{"formula": "CrGa4", "sg": "Im-3m", "case": "DFT-r2SCAN optimised crystal structure", "xc": "r2SCAN meta-GGA", "average Fermi velocity [×10⁵ m/s]": 4.80}
{"formula": "CaPdSn", "sg": "Pnma", "case": "r²SCAN geometry, b < a < c setting", "xc": "HSE06 hybrid DFT", "average Fermi velocity [×10⁵ m/s]": 7.38}